DFT results

Task: estimate the DFT-HSE06 result for P on Hf's site in HfO2 (space group Pca21) (remark: the host's gap may be too narrow; this method missed its lab check).
Answer: transition level above valence band (+1/-1) 3.34 eV and transition level below conduction band (+1/-1) 2.74 eV